Compound & Space group & System & Method & Result \\
\hline
tetragonal ordered In₀.₈Al₀.₂As & I4̄m2, No. 119 & - & HSE06 hybrid DFT & atomic volume 27 Å^3/atom \\
GaAlAsSb & Pmm2 & -2.4% biaxial strain in the (001) plane & DFT-LDA & total energy per atom referenced to zero strain 9.733 meV/atom; avg. in-plane stress (+ = tension) -2.610 GPa \\